Simulation summary

NaYbTe2 (R-3m)
functional: HSEsol
remark: 4f levels left out
theoretical direct gap Eg,dir: 3.144 eV

HfSnO4 (P-4m2, No. 115), at 15 GPa
functional: PBEsol
theoretical direct gap Eg,dir: 2.400 eV

YAlN2 (R-3m, No. 166), on the lattice of ScAlN2
functional: PBE
theoretical direct gap Eg,dir: 1.686 eV

Ga3PAs2 (P6_3mc, No. 186)
functional: PBEsol
theoretical direct gap Eg,dir: 0.733 eV

SiS2-type BeCl2
functional: HSE06
theoretical direct gap Eg,dir: 8.114 eV

GeC3O8 (C2, No. 5), +2% uniaxial strain along [100]
functional: HSEsol
theoretical direct gap Eg,dir: 6.424 eV

CaZn2P2 (P-3m1, No. 164), +3% biaxial strain in the (10-10) plane, other dimensions held
functional: PBE
theoretical direct gap Eg,dir: 0.944 eV

InS (C2/m, No. 12), +1% biaxial strain in the (001) plane
functional: r2SCAN+rVV10
theoretical direct gap Eg,dir: 1.805 eV
experimental value: unstrained InS (β, orthorhombic): smallest direct gap = 2.58 eV